Calculated properties

Q: What does rev-vdW-DF2 with spin-orbit coupling give for a parallel bilayer of WSi2N4 in AbBcBbA BcCaCcB stacking (at +4% biaxial strain, sites lettered from the bottom, anions in capitals) (remark: not checked against measurements)?
A: The mean electrostatic potential at the upper layer's atoms minus the lower's is 213.1 mV.